Relaxed structures from a DFT study of these cases:
- MoOCl4 adsorbed on TiN(111), with a full layer of NH in the places of the next N
- the reaction N-H* + MoOCl4 → N-MoCl4(OH)* on TiN(111), with a full layer of NH in the places of the next N
- the reaction N-H* + MoOCl4 → N-MoOCl3* + HCl on TiN(111), with a full layer of NH in the places of the next N

They can include metastable forms and reference structures, such as a clean host or a free molecule. Learned potentials proposed many of the starting structures, and made any amorphous part.

A slab (Cl4H12MoN48O13Ti48, net moment 1 μB), relaxed in r2SCAN+rVV10 with the first 48 atoms held:
126
Lattice="10.3475 0 0 -5.1737 8.9612 0 0 0 30" pbc="T T F"
O 1.725 0 6
O 6.898 0 6
O -0.862 1.494 6
O 4.312 1.494 6
O 1.725 2.987 6
O 6.898 2.987 6
O -0.862 4.481 6
O 4.312 4.481 6
O -3.449 5.974 6
O 1.725 5.974 6
O -0.862 7.468 6
O 4.312 7.468 6
Ti 3.449 0 6.95
Ti 8.623 0 6.95
Ti 0.862 1.494 6.95
Ti 6.036 1.494 6.95
Ti -1.725 2.987 6.95
Ti 3.449 2.987 6.95
Ti 0.862 4.481 6.95
Ti 6.036 4.481 6.95
Ti -1.725 5.974 6.95
Ti 3.449 5.974 6.95
Ti -4.312 7.468 6.95
Ti 0.862 7.468 6.95
N 0 0 8.17
N 5.174 0 8.17
N 2.587 1.494 8.17
N 7.761 1.494 8.17
N 0 2.987 8.17
N 5.174 2.987 8.17
N -2.587 4.481 8.17
N 2.587 4.481 8.17
N 0 5.974 8.17
N 5.174 5.974 8.17
N -2.587 7.468 8.17
N 2.587 7.468 8.17
Ti 1.725 0 9.389
Ti 6.898 0 9.389
Ti -0.862 1.494 9.389
Ti 4.312 1.494 9.389
Ti 1.725 2.987 9.389
Ti 6.898 2.987 9.389
Ti -0.862 4.481 9.389
Ti 4.312 4.481 9.389
Ti -3.449 5.974 9.389
Ti 1.725 5.974 9.389
Ti -0.862 7.468 9.389
Ti 4.312 7.468 9.389
N 3.45 0.001 10.611
N 8.622 0.001 10.606
N 0.864 1.496 10.607
N 6.034 1.494 10.612
N -1.725 2.989 10.609
N 3.451 2.989 10.611
N 0.864 4.483 10.613
N 6.037 4.481 10.611
N -1.723 5.974 10.611
N 3.449 5.974 10.611
N -4.31 7.467 10.608
N 0.861 7.468 10.611
Ti 0.001 0.002 11.813
Ti 5.173 0 11.834
Ti 2.588 1.496 11.827
Ti 7.76 1.496 11.824
Ti 0 2.99 11.826
Ti 5.176 2.99 11.836
Ti -2.584 4.479 11.833
Ti 2.59 4.484 11.836
Ti 0.001 5.977 11.837
Ti 5.176 5.974 11.828
Ti -2.586 7.467 11.828
Ti 2.586 7.47 11.826
N 1.726 -0.001 13.041
N 6.896 0.002 13.047
N -0.863 1.497 13.035
N 1.726 2.99 13.046
N -3.448 5.974 13.049
N 4.313 7.466 13.039
N 4.313 1.494 13.054
N 6.9 2.987 13.055
N -0.862 4.48 13.055
N 4.312 4.483 13.056
N 1.726 5.975 13.056
N -0.862 7.469 13.056
Ti 3.458 0 14.306
Ti 8.626 0.003 14.264
Ti 0.864 1.491 14.273
Ti 6.049 1.495 14.305
Ti -1.727 2.992 14.306
Ti 3.45 2.979 14.303
Ti 0.856 4.471 14.305
Ti 6.029 4.491 14.301
Ti -1.728 5.984 14.3
Ti 3.446 5.973 14.307
Ti -4.315 7.481 14.287
Ti 0.875 7.463 14.306
N -0.001 0.005 15.317
N 2.588 1.491 15.339
N 7.77 1.492 15.347
N -0.003 2.98 15.346
N 5.171 5.981 15.347
N -2.586 7.473 15.343
N 2.593 7.47 15.342
N 5.183 0 15.358
N 5.175 2.989 15.353
N -2.591 4.489 15.355
N 2.584 4.474 15.355
N 0 5.974 15.354
H 10.257 0.066 16.331
H 7.859 1.396 16.359
H 2.468 1.474 16.354
H 0.036 2.856 16.358
H 5.179 2.985 16.369
H -2.591 4.485 16.371
H 2.583 4.471 16.372
H -0.005 5.978 16.37
H 5.23 6.079 16.36
H -2.703 7.466 16.356
H 2.683 7.569 16.356
H 0.005 8.959 16.374
O -4.101 7.256 17.954
Cl 1.044 1.594 18.312
Cl 3.494 8.844 18.314
Mo -4.621 8.355 19.103
Cl -2.773 8.618 20.453
Cl 4.702 7.201 20.792

A slab (Cl4H12MoN48O13Ti48, net moment 0.9 μB), relaxed in r2SCAN+rVV10 with the first 48 atoms held:
126
Lattice="10.3475 0 0 -5.1737 8.9612 0 0 0 30" pbc="T T F"
O 1.725 0 6
O 6.898 0 6
O -0.862 1.494 6
O 4.312 1.494 6
O 1.725 2.987 6
O 6.898 2.987 6
O -0.862 4.481 6
O 4.312 4.481 6
O -3.449 5.974 6
O 1.725 5.974 6
O -0.862 7.468 6
O 4.312 7.468 6
Ti 3.449 0 6.95
Ti 8.623 0 6.95
Ti 0.862 1.494 6.95
Ti 6.036 1.494 6.95
Ti -1.725 2.987 6.95
Ti 3.449 2.987 6.95
Ti 0.862 4.481 6.95
Ti 6.036 4.481 6.95
Ti -1.725 5.974 6.95
Ti 3.449 5.974 6.95
Ti -4.312 7.468 6.95
Ti 0.862 7.468 6.95
N 0 0 8.17
N 5.174 0 8.17
N 2.587 1.494 8.17
N 7.761 1.494 8.17
N 0 2.987 8.17
N 5.174 2.987 8.17
N -2.587 4.481 8.17
N 2.587 4.481 8.17
N 0 5.974 8.17
N 5.174 5.974 8.17
N -2.587 7.468 8.17
N 2.587 7.468 8.17
Ti 1.725 0 9.389
Ti 6.898 0 9.389
Ti -0.862 1.494 9.389
Ti 4.312 1.494 9.389
Ti 1.725 2.987 9.389
Ti 6.898 2.987 9.389
Ti -0.862 4.481 9.389
Ti 4.312 4.481 9.389
Ti -3.449 5.974 9.389
Ti 1.725 5.974 9.389
Ti -0.862 7.468 9.389
Ti 4.312 7.468 9.389
N 3.446 0.001 10.611
N 8.629 0 10.613
N 0.861 1.49 10.614
N 6.038 1.493 10.607
N -1.722 2.985 10.61
N 3.446 2.987 10.61
N 0.864 4.478 10.609
N 6.036 4.485 10.61
N -1.726 5.977 10.609
N 3.452 5.979 10.609
N -4.313 7.472 10.614
N 0.866 7.47 10.609
Ti 5.169 0.002 11.817
Ti 2.581 1.498 11.834
Ti 7.76 1.489 11.826
Ti 0.01 2.985 11.833
Ti 5.174 2.987 11.822
Ti -2.583 4.48 11.817
Ti 2.594 4.491 11.818
Ti 0.001 5.975 11.822
Ti 5.177 5.981 11.836
Ti -2.589 7.466 11.831
Ti 2.592 7.474 11.832
Ti 0 0.002 11.856
N 6.912 0 13.047
N 4.31 1.493 13.04
N 6.898 2.988 13.034
N -0.862 4.483 13.038
N 4.309 4.479 13.042
N 1.726 5.972 13.039
N -0.862 7.468 13.038
N 1.715 0.003 13.067
N -0.854 1.485 13.063
N 1.721 2.978 13.054
N -3.455 5.987 13.053
N 4.316 7.477 13.069
Ti 3.454 0 14.271
Ti 6.033 1.489 14.275
Ti 3.446 2.991 14.289
Ti 8.622 2.984 14.257
Ti 0.865 4.48 14.286
Ti 6.04 4.478 14.28
Ti -1.725 5.971 14.286
Ti 3.449 5.98 14.276
Ti 0.859 7.472 14.273
Ti 8.641 0 14.355
Ti 0.844 1.458 14.387
Ti -4.317 7.485 14.353
N 5.17 -0.001 15.338
N 2.607 1.502 15.345
N 7.734 1.5 15.315
N 0.001 3.013 15.322
N 5.176 2.986 15.339
N 2.59 4.488 15.345
N 7.765 4.47 15.337
N 5.182 5.95 15.325
N 0.002 5.975 15.34
N -2.566 7.453 15.327
N 2.567 7.461 15.337
N 0.013 0.029 15.515
H 7.751 1.566 16.331
H -0.101 2.987 16.336
H 5.11 5.949 16.339
H -2.529 7.528 16.342
H 5.209 -0.001 16.355
H 2.642 1.419 16.358
H 5.186 2.972 16.355
H -2.567 4.449 16.353
H 2.587 4.505 16.361
H 0.019 5.998 16.356
H 2.518 7.416 16.353
O 4.289 7.277 17.537
Mo 5.028 8.766 17.642
Cl 9.178 1.897 17.987
Cl -3.056 8.769 18.128
Cl 1.444 8.249 18.842
H 2.616 8.395 19.438
Cl 4.683 8.651 20.048

A slab (Cl3H11MoN48O13Ti48, net moment 1 μB), relaxed in r2SCAN+rVV10 with the first 48 atoms held:
124
Lattice="10.3475 0 0 -5.1737 8.9612 0 0 0 30" pbc="T T F"
O 1.725 0 6
O 6.898 0 6
O -0.862 1.494 6
O 4.312 1.494 6
O 1.725 2.987 6
O 6.898 2.987 6
O -0.862 4.481 6
O 4.312 4.481 6
O -3.449 5.974 6
O 1.725 5.974 6
O -0.862 7.468 6
O 4.312 7.468 6
Ti 3.449 0 6.95
Ti 8.623 0 6.95
Ti 0.862 1.494 6.95
Ti 6.036 1.494 6.95
Ti -1.725 2.987 6.95
Ti 3.449 2.987 6.95
Ti 0.862 4.481 6.95
Ti 6.036 4.481 6.95
Ti -1.725 5.974 6.95
Ti 3.449 5.974 6.95
Ti -4.312 7.468 6.95
Ti 0.862 7.468 6.95
N 0 0 8.17
N 5.174 0 8.17
N 2.587 1.494 8.17
N 7.761 1.494 8.17
N 0 2.987 8.17
N 5.174 2.987 8.17
N -2.587 4.481 8.17
N 2.587 4.481 8.17
N 0 5.974 8.17
N 5.174 5.974 8.17
N -2.587 7.468 8.17
N 2.587 7.468 8.17
Ti 1.725 0 9.389
Ti 6.898 0 9.389
Ti -0.862 1.494 9.389
Ti 4.312 1.494 9.389
Ti 1.725 2.987 9.389
Ti 6.898 2.987 9.389
Ti -0.862 4.481 9.389
Ti 4.312 4.481 9.389
Ti -3.449 5.974 9.389
Ti 1.725 5.974 9.389
Ti -0.862 7.468 9.389
Ti 4.312 7.468 9.389
N 3.445 0 10.61
N 8.628 0 10.614
N 0.86 1.489 10.613
N 6.038 1.494 10.608
N -1.722 2.984 10.61
N 3.446 2.988 10.609
N 0.864 4.479 10.609
N 6.035 4.485 10.609
N -1.725 5.975 10.607
N 3.453 5.98 10.609
N -4.314 7.472 10.614
N 0.867 7.469 10.608
Ti 5.169 0 11.814
Ti 2.58 1.5 11.83
Ti 7.759 1.487 11.828
Ti 0.009 2.985 11.83
Ti 5.173 2.99 11.822
Ti -2.584 4.477 11.815
Ti 2.595 4.495 11.818
Ti 0.002 5.975 11.823
Ti 5.179 5.98 11.836
Ti -2.59 7.463 11.828
Ti 2.59 7.475 11.836
Ti 0.001 0.002 11.858
N 4.312 1.493 13.034
N 6.895 2.989 13.035
N -0.862 4.482 13.034
N 4.311 4.481 13.042
N 1.725 5.974 13.043
N -0.859 7.466 13.036
N 1.712 0.003 13.063
N -0.853 1.484 13.063
N 1.719 2.979 13.051
N 6.89 5.986 13.053
N 4.318 7.478 13.071
N 1.739 8.96 13.053
Ti 6.034 1.489 14.277
Ti 3.446 2.991 14.28
Ti 8.621 2.987 14.251
Ti 0.867 4.479 14.281
Ti 6.037 4.481 14.285
Ti -1.727 5.969 14.278
Ti 3.451 5.976 14.27
Ti 0.862 7.469 14.285
Ti -1.723 8.96 14.252
Ti 8.648 0.002 14.368
Ti 0.842 1.458 14.395
Ti -4.322 7.49 14.366
N 2.611 1.504 15.33
N 7.734 1.504 15.309
N -0.002 3.013 15.33
N 5.173 2.985 15.34
N 2.59 4.486 15.342
N 7.765 4.471 15.335
N -0.002 5.972 15.34
N 5.177 5.957 15.343
N -2.564 7.45 15.309
N 2.571 7.461 15.344
N -0.011 8.96 15.336
N 0.017 0.03 15.52
H 2.655 1.415 16.343
H 7.795 1.58 16.324
H -0.106 3.005 16.342
H -2.528 7.541 16.324
H 5.164 2.961 16.355
H 7.777 4.437 16.351
H 2.591 4.488 16.358
H -0.019 5.959 16.356
H 5.102 5.956 16.357
H 2.613 7.398 16.357
H -0.049 8.954 16.351
O 4.253 7.369 17.66
Mo 5.087 8.811 17.73
Cl 9.074 1.852 18.023
Cl -2.932 8.792 18.021
Cl 5.117 8.86 20.084

A slab (Cl3H11MoN48O13Ti48, net moment 0.8 μB), relaxed in r2SCAN+rVV10 with the first 48 atoms held:
124
Lattice="10.3475 0 0 -5.1737 8.9612 0 0 0 30" pbc="T T F"
O 1.725 0 6
O 6.898 0 6
O -0.862 1.494 6
O 4.312 1.494 6
O 1.725 2.987 6
O 6.898 2.987 6
O -0.862 4.481 6
O 4.312 4.481 6
O -3.449 5.974 6
O 1.725 5.974 6
O -0.862 7.468 6
O 4.312 7.468 6
Ti 3.449 0 6.95
Ti 8.623 0 6.95
Ti 0.862 1.494 6.95
Ti 6.036 1.494 6.95
Ti -1.725 2.987 6.95
Ti 3.449 2.987 6.95
Ti 0.862 4.481 6.95
Ti 6.036 4.481 6.95
Ti -1.725 5.974 6.95
Ti 3.449 5.974 6.95
Ti -4.312 7.468 6.95
Ti 0.862 7.468 6.95
N 0 0 8.17
N 5.174 0 8.17
N 2.587 1.494 8.17
N 7.761 1.494 8.17
N 0 2.987 8.17
N 5.174 2.987 8.17
N -2.587 4.481 8.17
N 2.587 4.481 8.17
N 0 5.974 8.17
N 5.174 5.974 8.17
N -2.587 7.468 8.17
N 2.587 7.468 8.17
Ti 1.725 0 9.389
Ti 6.898 0 9.389
Ti -0.862 1.494 9.389
Ti 4.312 1.494 9.389
Ti 1.725 2.987 9.389
Ti 6.898 2.987 9.389
Ti -0.862 4.481 9.389
Ti 4.312 4.481 9.389
Ti -3.449 5.974 9.389
Ti 1.725 5.974 9.389
Ti -0.862 7.468 9.389
Ti 4.312 7.468 9.389
N 3.45 0.001 10.61
N 8.627 0 10.611
N 0.862 1.491 10.61
N 6.038 1.493 10.61
N -1.725 2.989 10.61
N 3.446 2.985 10.611
N 0.863 4.479 10.611
N 6.035 4.484 10.607
N -1.725 5.978 10.608
N 3.449 5.975 10.61
N -4.313 7.471 10.612
N 0.866 7.469 10.611
Ti 0.001 0.004 11.837
Ti 5.173 0.003 11.826
Ti 2.579 1.492 11.835
Ti 7.764 1.489 11.828
Ti 0.005 2.982 11.829
Ti 5.176 2.99 11.819
Ti -2.589 4.487 11.819
Ti 2.589 4.487 11.827
Ti 0 5.976 11.821
Ti 5.173 5.978 11.831
Ti -2.588 7.472 11.832
Ti 2.595 7.475 11.835
N 4.313 1.493 13.044
N 6.897 2.989 13.038
N -0.862 4.483 13.037
N 4.31 4.481 13.046
N -3.453 5.982 13.047
N 1.727 5.974 13.047
N -0.859 7.47 13.045
N 1.719 0.002 13.06
N 6.908 0.001 13.054
N -0.857 1.487 13.053
N 1.719 2.979 13.053
N 4.314 7.474 13.059
Ti 8.635 0.007 14.324
Ti 0.855 1.481 14.336
Ti 6.044 1.49 14.295
Ti -1.727 2.992 14.264
Ti 3.449 2.98 14.29
Ti 0.862 4.471 14.295
Ti 6.035 4.487 14.289
Ti -1.728 5.977 14.289
Ti 3.454 5.974 14.304
Ti -4.31 7.469 14.292
Ti 0.87 7.464 14.295
Ti -1.723 8.956 14.297
N 2.605 1.496 15.337
N 7.745 1.503 15.321
N 0.002 3.007 15.321
N 5.177 2.986 15.342
N -2.588 4.483 15.34
N 2.588 4.476 15.345
N 0 5.97 15.342
N 5.163 5.961 15.326
N -2.567 7.47 15.321
N 2.577 7.457 15.342
N 0.004 8.96 15.346
N -0.016 0.026 15.518
H 7.842 1.596 16.337
H -0.121 2.971 16.338
H 5.276 6.004 16.343
H -2.647 7.408 16.341
H 5.169 0.003 16.363
H 2.58 1.471 16.36
H 5.183 2.996 16.359
H -2.575 4.458 16.358
H 2.584 4.466 16.361
H -0.015 5.965 16.359
H 2.642 7.492 16.359
Mo 5.102 8.94 17.476
Cl -1.188 2.091 18.032
Cl -3.968 6.931 18.029
O 3.719 8.141 17.989
Cl 1.785 1.062 18.481
